We ran r2SCAN+SOC on holes in cubic Cs<sub>2</sub>SiF<sub>6</sub> (caesium hexafluorosilicate) (space group Fm-3m) (remark: The holes are so heavy that they may hop rather than move in bands, which the calculation assumes) and found that its Seebeck coefficient at 300 K (doping 1e+18 per cm³) is 889 μV/K, its Seebeck coefficient at 300 K (doping 1e+19 per cm³) is 691 μV/K, its Seebeck coefficient at 300 K (doping 1e+20 per cm³) is 492 μV/K and its Seebeck coefficient at 300 K (doping 1e+21 per cm³) is 292 μV/K.
We ran HSE06+SOC on electrons in In3AsS3 (space group Cm) and found that its Seebeck coefficient at 600 K (doping 1e+18 per cm³) is -350 μV/K, its Seebeck coefficient at 600 K (doping 1e+19 per cm³) is -168 μV/K and its Seebeck coefficient at 600 K (doping 1e+20 per cm³) is -53 μV/K.
We ran HSE on p-type carriers in erbium orthoniobate (ErNbO4) (space group C2/c) and found that its Seebeck coefficient at 600 K (doping 1e+18 per cm³) is 735 μV/K, its Seebeck coefficient at 600 K (doping 1e+19 per cm³) is 537 μV/K, its Seebeck coefficient at 600 K (doping 1e+20 per cm³) is 342 μV/K and its Seebeck coefficient at 600 K (doping 1e+21 per cm³) is 171 μV/K.
We ran r²SCAN on tetragonal PtS (platinum monosulfide) (space group P4<sub>2</sub>/mmc) and found that its thermal expansion at 300 K (a) is 3.3 ppm/K, its thermal expansion at 300 K (b) is 3.3 ppm/K and its thermal expansion at 300 K (c) is 5.7 ppm/K.